Relaxed structures from a DFT study of the gas-phase protolysis Ru(C2H5)Cp(CO)2 + CH3CH2OH → Ru(CH3CH2O)Cp(CO)2 + C2H6

They can include metastable forms and fragments. Learned potentials proposed many of the starting structures.

A free molecule (9 C, 10 H, 3 O and 1 Ru atoms, singlet), relaxed in ωB97X-D3(BJ):
23
pbc="F F F"
Ru 0.204 -0.43 -0.643
C 0.047 1.136 3.371
H 0.194 2.199 3.121
H -1.027 0.973 3.553
H 0.598 0.916 4.301
C 0.531 0.253 2.228
H 1.626 0.406 2.09
H 0.409 -0.816 2.519
O -0.184 0.557 1.069
C -1.411 0.88 -1.524
H -1.907 1.606 -0.88
C -0.198 1.103 -2.228
H 0.332 2.05 -2.31
C 0.177 -0.147 -2.847
H 1.047 -0.312 -3.482
C -0.798 -1.118 -2.503
H -0.807 -2.158 -2.829
C -1.788 -0.482 -1.667
H -2.678 -0.949 -1.248
C 0.199 -2.113 0.194
O 0.165 -3.174 0.62
C 2.066 -0.245 -0.461
O 3.204 -0.134 -0.445
